{"compound": "A15 Nb3Si", "system": "under biaxial strain of +3% in the (001) plane, other dimensions fixed", "method": "GGA-PBEsol", "electronic density of states near the Fermi level (within about 0.2 eV) [states/eV per atom]": 1.369, "ΔE vs. the undeformed cell [meV per atom]": 38.16, "avg. in-plane stress (+ = tension) [GPa]": 11.61}
{"compound": "Sr2MnO3 (strontium manganese oxide)", "space_group": "#71", "system": "ε_[010] = -1%, uniaxial", "method": "LDA", "electronic density of states near the Fermi level (within about 0.2 eV) [states/eV per atom]": 0.200, "DOS spin polarization near EF [%]": -24.88, "maximum atom-resolved spin moment [μB]": 3.022}
{"compound": "Ir-Ag-Cu compound IrAgCu2", "space_group": "#123", "system": "under 5 GPa", "method": "r²SCAN", "electronic density of states near the Fermi level (within about 0.2 eV) [states/eV per atom]": 0.855, "avg. Fermi velocity vF [10⁵ m/s]": 3.662}
{"compound": "Zr3CN2", "space_group": "#71", "method": "GGA-PBEsol", "electronic density of states near the Fermi level (within about 0.2 eV) [states/eV per atom]": 0.286, "Hill shear modulus [GPa]": 171.2, "Hill-averaged Young's modulus [GPa]": 420.7, "unscreened plasma energy averaged over polarisation directions [eV]": 6.860, "orientation-averaged ρλ product [10⁻¹⁶ Ω m²]": 9.333, "Poisson's ratio (Voigt–Reuss–Hill average)": 0.228}
{"compound": "ditantalum silicide", "space_group": "#164", "system": "(10-10) in-plane biaxial strain of -1%", "method": "HISS", "electronic density of states near the Fermi level (within about 0.2 eV) [states/eV per atom]": 0.223, "avg. Fermi velocity vF [10⁵ m/s]": 5.065, "ΔE vs. the undeformed cell [meV per atom]": 0.911, "avg. in-plane stress (+ = tension) [GPa]": -1.258}
{"compound": "Y2NiZnSi2 (yttrium nickel zinc silicide)", "space_group": "#25", "method": "r2SCAN+rVV10", "electronic density of states near the Fermi level (within about 0.2 eV) [states/eV per atom]": 0.531}
{"compound": "Cu5Ag", "space_group": "P-6m2", "method": "HSE06", "remark": "doubtful", "electronic density of states near the Fermi level (within about 0.2 eV) [states/eV per atom]": 0.246}
{"compound": "CdTi4C2P", "space_group": "#187", "method": "HISS", "electronic density of states near the Fermi level (within about 0.2 eV) [states/eV per atom]": 0.400}
{"compound": "Sc-Pd-Ag compound Sc3Pd2Ag", "space_group": "#123", "method": "HSE06", "electronic density of states near the Fermi level (within about 0.2 eV) [states/eV per atom]": 0.513}
{"compound": "Sc-Pd-Ga compound ScPdGa", "space_group": "#63", "method": "LDA", "electronic density of states near the Fermi level (within about 0.2 eV) [states/eV per atom]": 0.432}
{"compound": "ZrHfAlC", "space_group": "P-3m1", "method": "LDA", "electronic density of states near the Fermi level (within about 0.2 eV) [states/eV per atom]": 0.323}
{"compound": "ZrSi3CGe3", "space_group": "#160", "method": "r2SCAN-L", "electronic density of states near the Fermi level (within about 0.2 eV) [states/eV per atom]": 0.068}
{"compound": "Nb-Cu compound NbCu2", "space_group": "#71", "method": "LDA", "electronic density of states near the Fermi level (within about 0.2 eV) [states/eV per atom]": 0.449, "avg. Fermi velocity vF [10⁵ m/s]": 4.363}
{"compound": "HfTi2Te6 (hafnium titanium telluride)", "space_group": "#162", "system": "(0001) in-plane biaxial strain of -3%", "method": "rev-vdW-DF2", "electronic density of states near the Fermi level (within about 0.2 eV) [states/eV per atom]": 0.500}
{"compound": "MoHfSe2Te2", "space_group": "#187", "system": "with the lattice vectors of TiMoSe2Te2", "method": "HSE06", "electronic density of states near the Fermi level (within about 0.2 eV) [states/eV per atom]": 0.333}
{"compound": "Mo2RhCu", "space_group": "Pmmm", "system": "on the lattice of Mo2RhPt", "method": "vdW-DF-C09", "electronic density of states near the Fermi level (within about 0.2 eV) [states/eV per atom]": 0.720, "avg. Fermi velocity vF [10⁵ m/s]": 4.243}
{"compound": "Cu-Zn-Ga compound CuZnGa", "space_group": "#189", "system": "with the lattice vectors of IrZnGa", "method": "r²SCAN", "remark": "doubtful", "electronic density of states near the Fermi level (within about 0.2 eV) [states/eV per atom]": 0.241}
{"compound": "W-Mo-Pt compound WMoPt2", "space_group": "#25", "method": "GGA-PBEsol", "electronic density of states near the Fermi level (within about 0.2 eV) [states/eV per atom]": 0.714, "avg. Fermi velocity vF [10⁵ m/s]": 3.712, "Hill shear modulus [GPa]": 161.2, "Hill-averaged Young's modulus [GPa]": 413.6, "unscreened plasma energy averaged over polarisation directions [eV]": 5.024, "orientation-averaged ρλ product [10⁻¹⁶ Ω m²]": 9.653}
{"compound": "Zr-Al compound Zr2Al", "space_group": "#140", "system": "ε_[100] = +4.5%, uniaxial", "method": "WC", "electronic density of states near the Fermi level (within about 0.2 eV) [states/eV per atom]": 1.241}
{"compound": "HfNbSnC", "space_group": "P-3m1", "method": "HSE06", "electronic density of states near the Fermi level (within about 0.2 eV) [states/eV per atom]": 0.258}
{"compound": "Sr-Mg-Cu-Ga compound SrMgCu2Ga2", "space_group": "#164", "method": "HSE06", "electronic density of states near the Fermi level (within about 0.2 eV) [states/eV per atom]": 0.334}
{"compound": "Ca-Ag-Sn compound CaAg2Sn", "space_group": "#225", "method": "HSE06", "electronic density of states near the Fermi level (within about 0.2 eV) [states/eV per atom]": 0.165}
{"compound": "Co2LaGeP", "space_group": "#107", "method": "WC", "electronic density of states near the Fermi level (within about 0.2 eV) [states/eV per atom]": 0.621, "DOS spin polarization near EF [%]": 12.65, "maximum atom-resolved spin moment [μB]": 0.684}
{"compound": "Pd5GaP (palladium gallium phosphide)", "space_group": "#123", "method": "r2SCAN+rVV10+SOC", "electronic density of states near the Fermi level (within about 0.2 eV) [states/eV per atom]": 0.119}
{"compound": "Ni-Ru compound NiRu2", "space_group": "#164", "method": "optB88-vdW", "electronic density of states near the Fermi level (within about 0.2 eV) [states/eV per atom]": 1.433, "avg. Fermi velocity vF [10⁵ m/s]": 3.586, "unscreened plasma energy averaged over polarisation directions [eV]": 7.285, "in-plane Drude plasma frequency [eV]": 7.889, "free-carrier plasma energy in the c direction [eV]": 5.896, "orientation-averaged ρλ product [10⁻¹⁶ Ω m²]": 4.412}
{"compound": "Ta3V2CN4", "space_group": "P-6m2", "method": "PBEsol+SOC", "electronic density of states near the Fermi level (within about 0.2 eV) [states/eV per atom]": 0.423}
{"compound": "Ti-W-Cu compound Ti3WCu2", "space_group": "#123", "method": "r²SCAN", "electronic density of states near the Fermi level (within about 0.2 eV) [states/eV per atom]": 1.159, "unscreened plasma energy averaged over polarisation directions [eV]": 4.277, "in-plane Drude plasma frequency [eV]": 4.549, "free-carrier plasma energy in the c direction [eV]": 3.674, "orientation-averaged ρλ product [10⁻¹⁶ Ω m²]": 8.713, "bulk resistivity × MFP, basal plane [10⁻¹⁶ Ω m²]": 7.510}
{"compound": "Mg-Cu-Cd compound MgCu2Cd", "space_group": "#225", "method": "LDA", "electronic density of states near the Fermi level (within about 0.2 eV) [states/eV per atom]": 0.259, "avg. Fermi velocity vF [10⁵ m/s]": 12.74}
{"compound": "Ta-Cd-Ag compound TaCdAg", "space_group": "#129", "method": "r²SCAN", "electronic density of states near the Fermi level (within about 0.2 eV) [states/eV per atom]": 0.596, "unscreened plasma energy averaged over polarisation directions [eV]": 4.948, "in-plane Drude plasma frequency [eV]": 5.647, "free-carrier plasma energy in the c direction [eV]": 3.107, "orientation-averaged ρλ product [10⁻¹⁶ Ω m²]": 12.62, "bulk resistivity × MFP, basal plane [10⁻¹⁶ Ω m²]": 9.767}
{"compound": "Ti-Ta-Zn compound Ti3TaZn2", "space_group": "#164", "system": "with the lattice vectors of Ti3TaSn2", "method": "optPBE-vdW", "electronic density of states near the Fermi level (within about 0.2 eV) [states/eV per atom]": 1.533}
{"compound": "Y2CaSbN", "space_group": "#123", "method": "r2SCAN+SOC", "electronic density of states near the Fermi level (within about 0.2 eV) [states/eV per atom]": 0.587}
{"compound": "W-Pt compound WPt2", "space_group": "#63", "method": "GGA-PBEsol", "electronic density of states near the Fermi level (within about 0.2 eV) [states/eV per atom]": 0.422, "unscreened plasma energy averaged over polarisation directions [eV]": 3.809, "orientation-averaged ρλ product [10⁻¹⁶ Ω m²]": 17.21}